PBEsol run on Al4PSb3 (R3m), neutral Al vacancy (site 1 of 4), 32-atom cell, from the pure elements (remark: doubtful) finished: formation energy = 2.10 eV
SOGGA run on CaPt2B2C (I4/mmm, no. 139), neutral vacant C site (Va_C), 30-atom cell, μi = μi(pure element) (remark: doubtful: it includes the strain energy of another functional's geometry) finished: formation energy = 0.79 eV
PBEsol run on In6PAs4Sb (P3m1, no. 156), neutral vacant In site (Va_In) (site 5 of 6), 36-atom cell, μi = μi(pure element) finished: formation energy = 1.61 eV
MACE-MPA-0 (machine-learned potential) run on Mg2Zn4SeTe5 (P3m1, no. 156), neutral Zn on the Te site (Zn_Te) (site 5 of 5), 36-atom cell, μi = μi(pure element) finished: formation energy = 2.84 eV
PBEsol run on Pd5Ag (P4/mmm, no. 123), neutral O interstitial defect (O_i), 54-atom supercell, Pd-rich conditions finished: formation energy = 1.03 eV
MS-B86bl run on Ag15In4Sb (P4/mmm), neutral In vacancy (site 2 of 2), 40-atom cell, from the pure elements (remark: doubtful: it includes the strain energy of another functional's geometry) finished: formation energy = 1.04 eV
PBEsol run on Nb3Ru4Al (P4/mmm, no. 123), neutral vacant Nb site (Va_Nb) (14-fold site), 32-atom cell, μi = μi(pure element) finished: formation energy = 1.41 eV
MACE-MPA-0 (machine-learned potential) run on HfCoIn5 (P4/mmm), neutral Co-on-In antisite (12-fold site), 28-atom cell, from the pure elements finished: formation energy = 0.13 eV
PET-MAD-S 1.6 (machine-learned potential) run on RhCu (I41/amd, no. 141), neutral Rh on the Cu site (Rh_Cu), 32-atom supercell, Cu-rich conditions finished: formation energy = -0.06 eV
vdW-DF3-opt1 run on Zr2N2O (C2/m), neutral N vacancy (5-fold site), 30-atom cell, from the pure elements (remark: doubtful: it includes the strain energy of another functional's geometry) finished: formation energy = 3.88 eV
PBEsol run on BaAg3Te3 (R-3, no. 148), neutral vacant Ba site (Va_Ba), 28-atom cell, μi = μi(pure element) finished: formation energy = 4.53 eV
HSE06 run on NbWTi2O8 (Cmm2, no. 35), neutral H interstitial defect (H_i), 24-atom cell, μi = μi(pure element) (remark: doubtful: it includes the strain energy of another functional's geometry) finished: formation energy = 1.21 eV
SevenNet-l3i5 (machine-learned potential) run on Mo7Cr (R-3m), neutral Mo vacancy (site 1 of 3), 32-atom cell, Cr-rich finished: formation energy = 3.08 eV
PET-OMat-S (machine-learned potential) run on Zr4PN2 (Cmcm, no. 63), neutral B interstitial defect (B_i), 28-atom cell, μi = μi(pure element) finished: formation energy = 1.00 eV
PBEsol run on FeAl2 (Fd-3m, no. 227), neutral vacant Al site (Va_Al) (12-fold site), 24-atom supercell, Al-rich conditions finished: formation energy = 2.07 eV
r2SCAN run on FePtPdNi (I-4m2, no. 119), neutral Ni on the Pd site (Ni_Pd), 32-atom cell, μi = μi(pure element) finished: formation energy = 0.04 eV
MACE-MPA-0 (machine-learned potential) run on Hf2Zr2C3 (P-1), neutral Zr vacancy, 28-atom cell, from the pure elements finished: formation energy = 4.75 eV
PET-OMat-S (machine-learned potential) run on Hf4NbCN4 (R3m, no. 160), neutral vacant Hf site (Va_Hf) (site 1 of 4), 30-atom cell, μi = μi(pure element) finished: formation energy = 2.31 eV
MACE-MPA-0 (machine-learned potential) run on Ga6As5Sb (Pm, no. 6), neutral Cu interstitial defect (Cu_i), 48-atom cell, μi = μi(pure element) finished: formation energy = 1.22 eV
rVV10 run on Zr2Pt3Se10 (P-3m1, no. 164), neutral vacant Pt site (Va_Pt) (site 2 of 2), 45-atom cell, μi = μi(pure element) finished: formation energy = 3.18 eV
WC run on Hf2S3Se (Pm, no. 6), neutral S self-interstitial (S_i), 24-atom cell, μi = μi(pure element) (remark: doubtful: it includes the strain energy of another functional's geometry) finished: formation energy = 0.89 eV
LDA run on KGeCl3 (P-1, no. 2), neutral Ge self-interstitial (Ge_i), 30-atom cell, μi = μi(pure element) (remark: doubtful: it includes the strain energy of another functional's geometry) finished: formation energy = 1.47 eV
PET-OMAD-S (machine-learned potential) run on ScRuGa (P-62m), neutral Ga vacancy (next to 6 Ru and 3 Sc), 27-atom cell, from the pure elements finished: formation energy = 3.09 eV
PET-OMat-S+D3(BJ) (machine-learned potential) run on Al6PAs5 (Cm, no. 8), neutral vacant Al site (Va_Al) (site 3 of 4), 36-atom cell, μi = μi(pure element) finished: formation energy = 4.40 eV
SCAN+rVV10 run on LiBaInCl6 (P312, no. 149), neutral Cl self-interstitial (Cl_i), 27-atom cell, μi = μi(pure element) (remark: doubtful: it includes the strain energy of another functional's geometry) finished: formation energy = 0.41 eV
WC run on Sc3HfCo4 (Pmmm, no. 47), neutral Sc on the Hf site (Sc_Hf), 32-atom cell, μi = μi(pure element) (remark: doubtful: it includes the strain energy of another functional's geometry) finished: formation energy = 0.25 eV
r2SCAN run on SrMg2In9 (P4/mmm, no. 123), neutral C interstitial defect (C_i), 24-atom cell, μi = μi(pure element) finished: formation energy = 2.14 eV
r2SCAN run on Ba2CuWO6 (I4/mmm), neutral F interstitial, 30-atom cell, from the pure elements finished: formation energy = -0.07 eV
r2SCAN run on CaNi4AsP2 (P4/mmm, no. 123), neutral vacant P site (Va_P), 32-atom cell, μi = μi(pure element) finished: formation energy = 2.67 eV
vdW-DF run on La3InO3 (C2/m, no. 12), neutral vacant La site (Va_La) (site 1 of 3), 28-atom cell, μi = μi(pure element) (remark: doubtful: it includes the strain energy of another functional's geometry) finished: formation energy = 3.01 eV
PBEsol run on Pb6CdTe7 (I4/mmm, no. 139), neutral Cd on the Pb site (Cd_Pb) (site 1 of 3), 28-atom cell, μi = μi(pure element) finished: formation energy = 0.31 eV
PBEsol run on Nb4AsP3 (Pc), neutral Nb vacancy (next to 2 As and 4 P), 32-atom cell, from the pure elements finished: formation energy = 4.49 eV